DFT results

Calculations on Sc₄HfZrN₄ (C2/m, monoclinic) with PET-OMat-S (machine-learned potential) yield a ΔEf of -1.56 eV per atom.
Calculations on ZnPtNi2N (P4/mmm) with HSE06 yield a mean density of states in a window of roughly ±0.4 eV centred on EF of 0.283 states/eV per atom.